compound; space group; case; theory; result
TiMnAs2; P-3m1, #164; -; r2SCAN; states at the Fermi level 0.43 per eV per atom
Y4RuPd2; R-3m, #166; -; r2SCAN; "states at the Fermi level per eV per atom of its element (Y 4d) 0.51; states at the Fermi level per eV per atom of its element (Ru 4d) 0.23; states at the Fermi level per eV per atom of its element (Pd 4d) 0.13"
GdRh2Si2; I4/mmm, #139; 155Gd Mössbauer spectrum; r2SCAN; "isomer shift against a source in SmPd3 (Gd) 0.51 mm/s; quadrupole coupling (Gd) -2.87 mm/s; field gradient Vzz (Gd) -6.53 ×10²¹ V/m²; field gradient's asymmetry (Gd) 0.00"
TiTaWRh; P4mm, #99; -; r2SCAN; "electrons per atom (filled shells, Rh 4d) 8.3; band centre from the Fermi level (filled shells, Rh 4d) -3.40 eV"
Ca6CuZn5; Cmmm, #65; -; r2SCAN; "plasma frequency 5.00 eV; rms Fermi velocity 6.07 ×10⁵ m/s; resistivity times mean free path 13.0 ×10⁻¹⁶ Ω m²; lowest plasma frequency 4.56 eV; highest plasma frequency 5.62 eV; resistivity times mean free path along best axis 10.9 ×10⁻¹⁶ Ω m²"
CoSBr; Pmmn, #59; -; r2SCAN+rVV10; mean electron mass 0.70 electron masses
Fe6Pd12Zn; R-3, #148; -; r2SCAN; site moments (Fe) 3.37 μB
PuI3; R-3, #148; -; r2SCAN+rVV10; sizes of spin moments (with spin-orbit coupling, Pu) 4.75 μB
ZnInTiF6; C2/c, #15; -; HSE06; calculated band gap 3.34 eV
Rb2AsHCl6; Cm, #8; -; r2SCAN+rVV10; "nearest neighbours (H–Cl) 1.50 Å; nearest neighbours (As–Cl) 2.25 Å; nearest neighbours (Rb–Cl) 3.32 Å"
CaY5Zn6; Cmmm, #65; -; r2SCAN; "colour CIELAB (L*) 75; colour CIELAB (a*) 1; colour CIELAB (b*) 1; colour CIELAB (C*) 1"
N2SeS2O2; C2/c, #15; -; HSE06; "calculated least direct gap 2.35 eV; calculated band gap with spin-orbit coupling 2.32 eV"
TlCr3S5; C2/m; -; r2SCAN shifted to the HSE06 gap; "refractive index at long wavelengths 2.95; electronic permittivity 8.68; refractive index at 589 nm 3.37; birefringence at long wavelengths 0.135; birefringence at 589 nm 0.237; onset of direct absorption at 1 per μm 2.37 eV"
Hf10Sn7; P-31m, #162; -; r2SCAN; states at Fermi level with spin-orbit coupling 0.52 per eV per atom
NiTeSe; Cm, #8; -; HSE06; calculated band gap with spin-orbit coupling 0.00 eV
Ca2Zn(PO4)2·2H2O; P-1, #2; -; r2SCAN; "electron mass (at 12° from [111]) 0.46 m_e; electron mass (at 11° from [10−1]) 0.47 m_e; electron mass (at 18° from b) 0.53 m_e"
CsV3F9; P6/mmm; -; r2SCAN+U; "nearest neighbours (V–F) 1.96 Å; nearest neighbours (Cs–F) 3.30 Å"
Li2Ba6Pb3(P4O13)2(P2O7)2; P-1, #2; -; r2SCAN; "energy above hull 0.0 meV/atom; cohesive energy 5.49 eV/atom; density 4.53 g/cm³; formation energy with spin-orbit coupling -2.647 eV/atom"
Cu3SiS4; Pmn21, #31; -; r2SCAN; calculated band gap 0.00 eV
Cs2MgF4; I4/mmm; -; r2SCAN; "field gradient Vzz (Cs) 3.12 ×10²¹ V/m²; field gradient's asymmetry (Cs) 0.00; quadrupole coupling size (Cs) 0.258 MHz; highest NQR line (Cs) 0.055 MHz; field gradient Vzz (Mg) -1.72 ×10²¹ V/m²; field gradient's asymmetry (Mg) 0.00"
Y4NiTeSe2; P2/m; -; r2SCAN+rVV10; "electrons per atom (filled shells, Y 4d) 2.1; band centre from the Fermi level (filled shells, Y 4d) -2.72 eV; electrons per atom (filled shells, Ni 3d) 8.9; band centre from the Fermi level (filled shells, Ni 3d) -1.81 eV; electrons per atom (filled shells, Te 5s) 1.6; band centre from the Fermi level (filled shells, Te 5s) -12.62 eV"
Er2CdGe2; P4/mbm, #127; -; r2SCAN; "unscreened plasma energy of free electrons 3.09 eV; least unscreened plasma energy over polarisations 2.86 eV; lowest plasmon 15.00 eV; sunlight absorbed by an opaque piece 50 %; daylight through a 10 nm film 22 %; width of hyperbolic range 0.00 eV"
LaNb2Fe9; R-3m, #166; -; r2SCAN; "electrons per atom (filled shells, Fe 3d) 6.7; band centre from the Fermi level (filled shells, Fe 3d) -2.57 eV"
C3H9B3Cl9N3Si3; R3c, #161; -; r2SCAN+rVV10; "mean Bader basin volume (Si) 4.5 Å³; mean Bader basin volume (B) 2.4 Å³; mean Bader basin volume (C) 15.0 Å³; mean Bader basin volume (N) 18.6 Å³; mean Bader basin volume (H) 5.8 Å³; mean Bader basin volume (Cl) 33.4 Å³"
Mg30MnVO32; P4/mmm, #123; -; r2SCAN+U; "mean Bader basin volume (Mg) 4.5 Å³; mean Bader basin volume (Mn) 8.9 Å³; mean Bader basin volume (V) 9.3 Å³; mean Bader basin volume (O) 14.0 Å³"
(H3O)2ZrF6; C2/c; -; r2SCAN+rVV10; "field gradient Vzz (Zr) -6.43 ×10²¹ V/m²; field gradient's asymmetry (Zr) 0.06; quadrupole coupling size (Zr) 27.4 MHz; highest NQR line (Zr) 8.21 MHz; field gradient Vzz (O) -13.7 ×10²¹ V/m²; field gradient's asymmetry (O) 0.06"
La2AsBr2; P-3m1, #164; -; r2SCAN+rVV10; "permittivity at 633 nm (ε1) 3.3; permittivity at 633 nm (ε2) 1.8"
MgZrPd2Sb2; I-42d, #122; -; r2SCAN; "elastic constant (C11) 159 GPa; elastic constant (C12) 84.8 GPa; elastic constant (C13) 82.0 GPa; elastic constant (C33) 157 GPa; elastic constant (C44) 58.2 GPa; elastic constant (C66) 53.6 GPa"
BaPd2PtIn4; R-3m, #166; -; r2SCAN; "wavelength (dip in reflectance) 440 nm; reflectance (dip in reflectance) 37 %"
RbNa2Np2O7; P-1, #2; -; r2SCAN+U; energy of formation -2.71 eV per atom
Cu3Co4ZrO12; Im-3; -; r2SCAN+U; "nearest neighbours (Cu–O) 1.88 Å; nearest neighbours (Co–O) 1.89 Å; nearest neighbours (Zr–O) 2.41 Å"
Hf2MoCo; P4/mmm, #123; -; r2SCAN; "quadrupole coupling size (Mo) 3.10 MHz; highest NQR line (Mo) 0.931 MHz; field gradient Vzz (Co) -3.66 ×10²¹ V/m²; field gradient's asymmetry (Co) 0.00; quadrupole coupling size (Co) 37.2 MHz; highest NQR line (Co) 7.97 MHz"